Ti8Cd4Mg6O9 [No. 164], (0001) surface / DFT-r2SCAN / specific surface energy: 0.41 J/m²
Ti4Bi6O17 [No. 1], (100) surface / DFT-r2SCAN / specific surface energy: 0.86 J/m²
Mo2SiSe2S4 [No. 35], (061) surface / r2SCAN+rVV10 (remark: may be polar) / specific surface energy: 0.55 J/m²
La2MgZrO6 [P21/c], (112) surface / DFT-r2SCAN / specific surface energy: 1.24 J/m²
TiWC2 [R3m], (10-11) surface / DFT-r2SCAN / specific surface energy: 3.50 J/m²
Be2CoFe [No. 139], (114) surface / DFT-r2SCAN (remark: perhaps lowered by a distortion) / specific surface energy: 2.60 J/m²
Li16Zn8Al16Se37S2 [P1], (010) surface / DFT-r2SCAN / specific surface energy: 0.54 J/m²
MgAlHf2N4 [P4/mmm], (110) surface / DFT-r2SCAN / specific surface energy: 1.86 J/m²
Ag2Th5Sb [No. 140], (001) surface / r2SCAN+rVV10 / specific surface energy: 1.34 J/m²
W5Ge3 [I4/mcm], (110) surface / DFT-r2SCAN / specific surface energy: 1.49 J/m²
IrRhP [No. 129], (201) surface / DFT-r2SCAN / specific surface energy: 2.00 J/m²
W2Si [P42/mnm], (210) surface / DFT-r2SCAN / specific surface energy: 2.32 J/m²
BiNaTeSe [No. 160], (21-34) surface / r2SCAN+rVV10 / specific surface energy: 0.49 J/m²
ReMgCN [No. 186], (10-14) surface / r2SCAN+rVV10 (remark: may be polar) / specific surface energy: 2.91 J/m²
Pt2Ge [No. 139], (114) surface / DFT-r2SCAN / specific surface energy: 1.28 J/m²
AlV2O4 [Fd-3m], (111) surface / DFT-r2SCAN / specific surface energy: 2.22 J/m²
Sn3CdAg2Se2S6 [No. 166], (01-12) surface / r2SCAN+rVV10 / specific surface energy: 0.49 J/m²
BiAgF4 [No. 141], (111) surface / DFT-r2SCAN / specific surface energy: 0.36 J/m²
Zr2Rh2N [P-3m1], (0001) surface / DFT-r2SCAN / specific surface energy: 1.26 J/m²
Hf2ScCuN4 [No. 164], (0001) surface / DFT-r2SCAN / specific surface energy: 1.41 J/m²
AgZn2GaTe4 [I-42m], (001) surface / DFT-r2SCAN / specific surface energy: 0.37 J/m²
MgSr3Ge5O14 [No. 150], (11-21) surface / DFT-r2SCAN / specific surface energy: 1.09 J/m²
Ga2Ni3Ge [No. 187], (30-31) surface, non-spin-polarized / DFT-r2SCAN / specific surface energy: 1.69 J/m²
Nb6O13 [No. 12], (110) surface / DFT-r2SCAN / specific surface energy: 0.94 J/m²
ZnK4O3 [No. 2], (1-10) surface / DFT-r2SCAN / specific surface energy: 0.39 J/m²
LiFeO2 [C2/m], (001) surface / DFT-r2SCAN / specific surface energy: 0.90 J/m²
La2NaSbO6 [No. 14], (112) surface / DFT-r2SCAN / specific surface energy: 1.13 J/m²
VTa2O6 [No. 141], (101) surface / DFT-r2SCAN / specific surface energy: 1.14 J/m²
Sn7Cs24As2Te23 [No. 1], (01-1) surface / DFT-r2SCAN (remark: perhaps lowered by a distortion) / specific surface energy: 0.22 J/m²
orthorhombic Y3Ge5, (133) surface / DFT-r2SCAN / specific surface energy: 0.89 J/m²
GaAs [No. 157], (11-20) surface / r2SCAN+rVV10 / specific surface energy: 0.98 J/m² [measured: GaAs (F-43m): surface energy 0.87 J/m² ((110) face, fracture energy, fracture experiments)]
GaNi4Si7 [No. 215], (211) surface, non-spin-polarized / DFT-PBEsol / specific surface energy: 1.62 J/m²